formula	symmetry	system	theory	remark	average electron effective mass [mₑ]
C$_{3}$H$_{20}$N$_{4}$O$_{10}$	#42	-	optB86b-vdW	-	0.66
CaBi$_{2}$SnO$_{6}$	#187	-	DFT-PBEsol	-	0.98
zinc silicate-II	-	uniaxial strain ε = -2% along [001]	DFT-PBEsol	-	0.33
C$_{10}$H$_{15}$N$_{3}$S$_{8}$	#1	-	revTPSS	doubtful	3.49
Ge6H14O5	C2	at 3 GPa	rVV10	-	0.78
CaSnO$_{3}$ (calcium stannate)	#148	+1.5% [0001]/[1$\bar{1}$00] shear strain	DFT-PBEsol	-	0.37
Ga$_{2}$B$_{2}$P$_{3}$Sb	#160	+3% equibiaxial strain in (0001)	DFT-HSE06	-	0.22
MgAl$_{2}$GeN$_{4}$	#121	-	DFT (LDA)	-	0.57
Ca$_{3}$Y$_{2}$MoO$_{9}$	#164	-	DFT-r2SCAN	doubtful	0.93
CaSbSe$_{3}$	#148	same cell size and shape as CaSbS$_{3}$	N12	-	0.57
Bi$_{6}$O$_{8}$S	#148	-	LAK	-	0.49
Hf$_{2}$PdS$_{6}$	#2	-	DFT (LDA)	-	0.53
HgCN$_{2}$ (mercury(II) cyanamide)	#14	P = 2 GPa	rev-vdW-DF2	-	1.12
Ba$_{3}$La$_{3}$LuO$_{9}$	#146	-	WC	-	0.50
CsRb2Ag3As2	R-3m	-1.5% biaxial strain in the (0001) plane	DFT-HSE06	-	0.33
LuInCr$_{2}$O$_{8}$	#164	-	DFT-HSE06	-	1.22
RbCl2	I4/mmm	+3% biaxial strain in the (110) plane	r2SCAN+D3(BJ)	-	1.51
CsRbZnH$_{4}$	#63	-	DFT-PBEsol	-	0.35
La$_{2}$SiO$_{5}$ (lanthanum oxyorthosilicate)	#15	+1.5% equibiaxial strain in (001)	r2SCAN+SOC	-	0.78
MgGe$_{3}$S$_{2}$Se$_{2}$	#166	-	DFT (LDA)	doubtful	0.17
ordered Mg$_{0.25}$Zn$_{0.75}$O	#26	+3% [010]/[001] shear strain	r2SCAN+D4	-	0.25
Al$_{3}$BN$_{4}$	#160	-	revTPSS	-	0.38
C7H3ClN2O2	P-1	at 1.5 GPa	HSE06+D3(BJ)	doubtful	5.64
Mn$_{4}$Si$_{7}$	#116	uniaxial strain ε = -1.6% along [001]	DFT-r2SCAN	doubtful	1.56
cesium silver bismuth chloride double perovskite	#225	-1.5% equibiaxial strain in (001)	DFT-r2SCAN	-	0.38
ordered CsMg$_{0.5}$Zn$_{0.5}$P	#115	-	DFT-PBEsol	-	0.25
CH$_{7}$F$_{5}$N$_{6}$O$_{2}$S	#2	P = 2 GPa	rVV10	-	3.35
Ba$_{5}$Bi$_{2}$OSe	#123	-	DFT (LDA)	-	0.17
Pb2HgS2Cl2	C2/m	-	DFT-r2SCAN	-	0.56
ordered PbSe$_{0.75}$Te$_{0.25}$	-	nanosheet	DFT (LDA)	doubtful	0.12
Pb$_{3}$CdSSe$_{3}$	#44	uniaxial strain ε = -1% along [100]	DFT-r2SCAN	doubtful	0.43
K$_{2}$RuH$_{6}$	#164	-	DFT-PBEsol	-	0.90